With r2SCAN+rVV10, we obtain for an N atom (bonded to H and 2 C, and to Al of the surface) of intact adsorbed HNEtMe on clean α-Al₂O₃(0001) (at a coverage of 0.73/nm²) a N-H bond distance of 1.02 angstrom, a shortest N–C bond of 1.48 angstrom, a max. N-C bond distance of 1.49 angstrom, an adsorbate–substrate bond distance d(N–Al) of 1.97 angstrom and a z coordinate relative to the highest non-hydrogen atom of the slab without adsorbate of 2.3 angstrom.